rutile titania [P42/mnm, tetragonal], Pt dopant on a Ti site (Pt_Ti), charge +2, spin 1, about C1 symmetry, nucleus: Ti with 6 O at 1.81 to 2.14 Å, 2.14 Å from the atom with the most spin, mean of 2 alike
functional: PBEsol on HSE06 geometries
remark: not checked against measurements
quadrupole coupling eQVzz/h of ⁴⁷Ti: -21.5 MHz

rock-salt magnesia, Ga–Ti defect pair (Ga_Mg–Ti_Mg), charge -1, spin 1, about C2v symmetry, nucleus: Ti with 6 O at 2.16 to 2.28 Å, part of the defect and with the most spin
functional: DFT-HSE06
remark: not checked against measurements
quadrupole coupling eQVzz/h of ⁴⁷Ti: -42.7 MHz
field-gradient asymmetry η: 0.63

hafnium orthosilicate [I41/amd, tetragonal], Ti–vacancy defect pair (Ti_Hf–V_Hf), charge -1, spin 1/2, about C1 symmetry, nucleus: Ti with 7 O at 1.81 to 2.15 Å, part of the defect, 4.0 Å from the atom with the most spin
functional: DFT-HSE06
remark: not checked against measurements; this charge is never the stable one
quadrupole coupling eQVzz/h of ⁴⁷Ti: -50.6 MHz
field-gradient asymmetry η: 0.24